Simulation summary

| Formula | Symmetry | System | Functional | Work function [eV] |
|---|---|---|---|---|
| EuPtGe$_3$ | I4mm | (100) surface, thickness t = 8.9 Å | optPBE-vdW | 4.30 |
| Hf$_3$MnIr$_2$ | P4/mmm | (110) surface, thickness t = 6.9 Å | DFT (r2SCAN) | 4.16 |
| Nb2FeGa3 | P63/mmc | (10-10) surface, 8.7 Å film | SOGGA | 4.00 |
| SrPt$_2$SnAs | P2$_1$/m | (100) surface, thickness t = 9.1 Å | DFT (PBEsol) | 4.01 |
| Pd$_2$Te | - | (001) slab, film thickness ~12 Å | DFT (PBEsol) | 4.48 |
| La3Au2As4 | C2/m | (110) surface, 7.9 Å film | DFT (r2SCAN) | 3.90 |
| La$_2$BiS | R-3m | (10-10) surface, thickness t = 7.6 Å | hybrid DFT (HSE06) | 2.87 |
| MgPd$_5$Zn$_2$ | I4/mmm | (100) surface, thickness t = 10.2 Å | hybrid DFT (HSE06) | 4.36 |